Calculated properties

| Formula | Space group | Case | Functional | Remark | Result |
|---|---|---|---|---|---|
| V-Pd compound VPd | - | film, in (001) orientation,, thickness of about 12 Å, with substitution of the outermost Pd by Ni | DFT (LDA) | - | mean density of states in a window of roughly ±0.2 eV centred on EF 1.264 states/eV per atom |
| BaCuBSe3 | #12 | - | DFT (r2SCAN) | - | mean atomic volume 25.1 Å^3/atom |
| Ag2HgSnS2Se2 | #42 | substitutional Bi on the Sn site, 1 of 4 replaced | AM05 | - | calculated energy gap between occupied and unoccupied states 0.000 eV |
| α-gallium(III) oxide | - | substitutional Ta on the Ga site, 1 of 16 replaced | N12 | doubtful: the moment doesn't fit the electron count, so bands are partly filled on this k-mesh | net spin magnetic moment per cell 1.481 μB; largest atomic spin magnetic moment 0.929 μB |